Simulation summary

formula; space group; theory; remark; formation energy per atom [eV per atom]
NbMoRuC; P-6m2; PBEsol; -; -0.20
ScInN2; P4mm; HSE06; -; -0.88
CaTlO6I; P312; PBEsol+D3(BJ); doubtful: it includes the strain energy of another functional's geometry; -1.31
Hf2ZrTaSe2Te6; P1; optB88-vdW; -; -0.86
RuPt2NiAl4; Cmmm; PBEsol; -; -0.84
Mg2Al2O5; Ima2; r²SCAN+D3(BJ); -; -3.10
NbNiGe; I4/mmm; PBEsol; -; -0.52
Ba2Ga3Al; Cm; PBEsol+D3(BJ); doubtful: it includes the strain energy of another functional's geometry; -0.45
LuNi4Au; F-43m; r²SCAN-L; -; -0.38
MoTi3CN; Amm2; SOGGA; -; -0.93
HfNb2Si2C5; R3m; PET-OMat-S (machine-learned potential); -; 0.06
Pt2TeSSe2; C2/m; rVV10; -; -0.34
CaRuSi2; P4/mmm; PBEsol; -; -0.45
Ca4HfGe3O12; P-1; r2SCAN; -; -2.77
Zr6AlGa2N3; C2/m; MACE-MPA-0 (machine-learned potential); -; -1.11
MgAuCu2; I4/mmm; SG4; -; -0.21
LiBa2CuO4; P4/mmm; PBEsol; -; -1.90
Y2GaSi2; Immm; PET-MAD-S 1.6 (machine-learned potential); -; -0.74
KH2SI; Pmma; r²SCAN+SOC; -; -0.81
BS; R3m; HSE06; doubtful: it includes the strain energy of another functional's geometry; -0.45
KAgTiF6; P312; HSE06; -; -2.97
Nb6CN5; Amm2; optB88-vdW; doubtful: it includes the strain energy of another functional's geometry; -1.21
CaCdAg4; F-43m; r2SCAN; -; -0.19
InAlPAs; P-4m2; PET-OMAD-S (machine-learned potential); -; -0.33
Si4Ge3Sn; R3m; r²SCAN+SOC; -; 0.08
CaBe3; P6_3/mmc; PBEsol; -; 0.24
BaEu4La; P4/mmm; PBEsol; -; 0.03
2H-NbSe2; P63/mmc; PET-OMat-S (machine-learned potential); doubtful: it includes the strain energy of another functional's geometry; -0.83
BaAuGaSn2; I4mm; PET-OMat-S (machine-learned potential); -; -0.56
Ca2Pd3Sb; R-3m; HSE06; doubtful: it includes the strain energy of another functional's geometry; -0.92
Ir2MgAl; P4/mmm; RPA@PBEsol; doubtful: it includes the strain energy of another functional's geometry; -0.69
Ga4AlAs5; I-4; r2SCAN; -; -0.49